1. interstitial hydrogen in amorphous indium gallium oxide (In:Ga = 1:1), mean over sites: DD-PBE0 + transition-state theory with r²SCAN prefactors (remark: a learned potential made the glass; not checked against measurements) order of magnitude (log10) of the per-second rate at which the proton moves to another O by its lowest-barrier hop at 100 °C, charge state +1 4.2, order of magnitude (log10) of the per-second rate at which the proton moves to another O by its lowest-barrier hop at 250 °C, charge state +1 6.6, order of magnitude (log10) of the per-second rate at which the proton moves to another O by its lowest-barrier hop at 400 °C, charge state +1 7.9
2. the (11-22)[1-100] symmetric tilt grain boundary in hcp Zr: r2SCAN meta-GGA (remark: this method missed its lab check; a lower structure may exist) GBE 0.196 J m-2, interfacial excess volume per unit area 0.06 angstrom
3. Si-Br bond scission by HF in the halogen-etched Si model cluster SiH₂(SiH₃)-Br in water, 3 further explicit waters, etchant at 1 mol/L, associative path: PBE0-D3(BJ)/SMD//B3LYP-D4 (remark: this method missed its lab check; no saddle was found, so a constrained structure stands in for it) Gibbs energy at 25 °C of the second transition state, where the silicon–bromine bond breaks, referenced to infinitely separated reactants 37.1 kJ/mol
4. otherwise bare Si₀.₅Ge₀.₅(001)-2×1 surface, biaxially strained by −2.0% to match the in-plane lattice of Si, reaction SiH2* → SiH* + H* (decomposition of an adsorbed fragment; the group's H moves to a surface Ge atom that is bonded to its site) bridging neighbouring atoms of two dimers in one row (Si and Si), 2.36 nm² cell: r²SCAN+rVV10 (remark: one random arrangement of the alloy; the reference surface relaxed to a lower form) formed H-Ge bond length in the final state (FS) 1.54 angstrom
5. Al-terminated RuAl(100) surface with one Al atom at 5.8 Å depth replaced by Ru: rev-vdW-DF2 (remark: this method missed its lab check on pure metals; magnetic, but relaxed without spin) formation energy of substitutional Ru on the Al site (referenced to the elemental solids) 2.28 eV
6. Ru(0001) (clean surface), reaction HfCpCl3 → C5H4Cl3Hf* + H* (by C-H scission; HfCpCl3 = trichloro(cyclopentadienyl)hafnium) at a full inhibitor layer of acetic acid (bound by AcOH → C2H3O2* + ½ H2; 7.6 per nm²), less one molecule per cell,, 1.57 nm² cell, gas at 10 Pa: transition-state theory on rev-vdW-DF2//r²SCAN+rVV10 (remark: not checked against measurements; assumes that the H is carried off; with estimated vibrations) base-10 logarithm of the per-site net rate in s⁻¹ at 150 °C, assuming no competing reactions -17.4, base-10 logarithm of the per-site net rate in s⁻¹ at 250 °C, assuming no competing reactions -14.4, base-10 logarithm of the per-site net rate in s⁻¹ at 350 °C, assuming no competing reactions -12.4
7. the Σ41 (443)[1-10] symmetric tilt grain boundary in diamond-cubic Si: HSE06 hybrid DFT (remark: not checked against measurements) ideal work of separation 2.85 J m-2
8. hexagonal molybdenum monophosphide, r2SCAN structure: PBEsol + Boltzmann transport with a constant relaxation time (remark: the same calculation in r2SCAN missed its lab check on Hall coefficients for a constant mean free path; the mean Hall coefficient's sign depends on the scattering that is assumed) ordinary Hall coefficient R0 at 295 K in a weak field parallel to a (negative for electron-like carriers) 0.947 ×10⁻¹⁰ m³/C, RH (ordinary, B → 0, B ∥ c, T = 295 K, negative if electron-like) -3.08 ×10⁻¹⁰ m³/C, orientation-averaged normal Hall coefficient at 295 K (low field, negative for n-type conduction) -0.395 ×10⁻¹⁰ m³/C
9. the gas-phase dissociation ZrH2F2⁻ → ZrHF2⁻ + H: ωB97M-V//ωB97X-D3(BJ) (remark: not checked against measurements) D(0 K) 3.14 eV
10. amorphous InGaZnO4 (cooled at 270 K/ps), Ga atom (bonded to 4 O; 3.18 Å from the defect) at interstitial H (charge -1; as a hydroxyl; nearest metals Zn at 2.1 Å, Ga at 2.3 Å, Ga at 2.5 Å, In at 2.9 Å and In at 3.2 Å): HSE06 on r²SCAN geometries (remark: such values missed their lab check; a learned potential made the glass; metals trap two of the electrons, and in HSE06 such forms are almost never as stable as charge +1; includes a lasting rearrangement of the glass) C_Q (e²qQ/h) of ⁷¹Ga 21.2 MHz
11. single Rh adatom at an A-type step on Rh(111) with 50% Ag in the edge row, at every other site: transition-state theory on r²SCAN+rVV10 with PBEsol's prefactor (remark: this method missed its lab check on barriers; the adatom is metastable, as it's lower once it enters or rearranges the surface; the slab's magnetism may be an artefact; the added element's arrangement is assumed) terrace diffusion hop rate per path at 25 °C 4.5e+07 s⁻¹, terrace diffusion hop rate per path at 100 °C 4.1e+08 s⁻¹, terrace diffusion hop rate per path at 250 °C 4.9e+09 s⁻¹, terrace diffusion hop rate per path at 400 °C 2e+10 s⁻¹
12. single Ni atom on free-standing monolayer 1H-MoSe₂ with a single Mo vacancy: r²SCAN+rVV10 (remark: this method missed its lab check) binding energy at the most stable site, relative to the free atom (positive = bound) 7.22 eV, relative energy of the permeation transition state (reference: isolated atom) -7.04 eV, lowest-energy-site energy with respect to bulk nickel -2.37 eV, E_f of the penetration transition state (μ_Ni = bulk Ni) -2.19 eV, energy relative to an adatom on the pristine sheet at its deepest site -4.38 eV, transition-state energy of through-layer migration, adatom on the pristine layer as reference -4.20 eV